diamond cubic Si, As–F complex (As_Si–Fᵢ), charge +1, spin 1/2, about Cs symmetry, nucleus: Si with 3 Si at 2.34 to 2.35 Å and 1 As at 2.39 Å, 3.44 Å from the atom with the most spin by PBEsol on HSE06 geometries (remark: this charge is never the stable one; probably depends on the cell's size; the isotropic part lacks core polarization) -> isotropic ²⁹Si hyperfine coupling a -19.0 MHz, axial ²⁹Si hyperfine coupling b (A∥ = a + 2b) 0.17 MHz